Simulation summary

At the LDA on r²SCAN+rVV10 geometries level, a free-standing (110) film of 8 cation layers cut from polar orthorhombic (Pca21) HfO2 (polar axis c, with 5 H2O taken up on each face per 36 Å² cell) (remark: the same calculation in r2SCAN+rVV10 missed its lab check) shows an E_surf (mean of both faces, relative to the crystal and free H2O at 0 K) of -1.6 J/m2 and an integral adsorption energy per H2O, starting from the uncovered film (negative for exothermic uptake) of -1.585 eV.
At the LDA on r²SCAN+rVV10 geometries level, a free-standing (010) slab of monoclinic (P21/c) ZrO2 with 7 cation layers (bare) (remark: not checked against measurements) shows an E_surf (mean of both faces) of 1.6 J/m2, an E_rel (reference: bulk monoclinic P21/c) of 382.9 meV per cation and a size of the vacuum-level shift from one face to the other of 0.00 eV.
At the GGA-PBEsol level, the (6 -1 1) face of ruthenium monoaluminide in Pm-3m (unreconstructed, vicinal to Al-ended (100), lowest-energy edge termination in PBEsol at midway chemical potentials, whose least coordinated atom is Al with 6 neighbours, stoichiometric) (remark: not checked against measurements) shows an E_surf (chemical potentials midway between the pure elements' limits) of 1.7 J/m2.
According to HSE06 on r²SCAN+rVV10 geometries, a slab model of the tetragonal Hf0.5Zr0.5O2 (112) surface (P42/nmc, free-standing, 3 cation layers) (indexed on a 3.6 × 3.6 × 5.2 Å cell, Hf and Zr in alternate planes, bare, held to its symmetry) (remark: not checked against measurements; keeps its phase only while its symmetry is held) has an E_surf (mean of both faces) of 1.8 J/m2, an E_rel (reference: bulk monoclinic P21/c) of 1460.7 meV per cation and a size of the vacuum-level shift from one face to the other of 0.00 eV.
According to PBEsol on r²SCAN+rVV10 geometries, a free-standing fluorite-type CeO2 (Fm-3m) nanosheet with (110) faces and 3 cation layers (bare) (remark: not checked against measurements) has an E_surf (mean of both faces) of 1.2 J/m2, an energy relative to the bulk cubic (fluorite, Fm-3m) phase of 1067.3 meV per cation and a size of the vacuum-level shift from one face to the other of 0.00 eV.
According to LDA on r²SCAN+rVV10 geometries, a freestanding (100)-oriented film of θ-phase Al2O3 (C2/m, 6 cation layers thick) (indexed on a 11.8 × 2.9 × 5.6 Å cell, 2×1 cell, with 2 × (O replaced by 2 F) on each face per 33 Å² cell) (remark: not checked against measurements) has an E_surf (mean of both faces, relative to the crystal and free HF and H2O at 0 K) of -0.1 J/m2, an energy relative to the bulk α (corundum, R-3c) phase and free HF and H2O at 0 K of 118.6 meV per cation, an energy of the crystal that it was cut from relative to the bulk α (corundum, R-3c) phase of 127.8 meV per cation, a reaction energy relative to the bare film per O replaced by 2 F, consuming HF and releasing H2O (negative if favorable) of -0.984 eV and a size of the vacuum-level shift from one face to the other of 0.00 eV.
At the LDA on r²SCAN+rVV10 geometries level, a free-standing (001) film of 6 cation layers cut from anatase (I41/amd) TiO2 (2×2 cell, with 3 HCl taken up on each face per 57 Å² cell) (remark: not checked against measurements) shows an E_surf (mean of both faces, relative to the crystal and free HCl at 0 K) of -0.1 J/m2 and an integral adsorption energy per HCl, starting from the uncovered film (negative for exothermic uptake) of -1.651 eV.
According to r²SCAN+rVV10 on rescaled PBEsol geometries, the (110) surface of cobalt disilicide (fluorite structure, unreconstructed, terrace ending in a whole Si-Co-Si layer, vicinal to (111), second lowest-energy edge termination in PBEsol at midway chemical potentials, whose least coordinated atom is Si with 3 neighbours, with 1 more Si atom per period than the crystal and its terraces would have) (remark: not checked against measurements) has an E_surf (chemical potentials midway between the pure elements' limits) of 2.8 J/m2.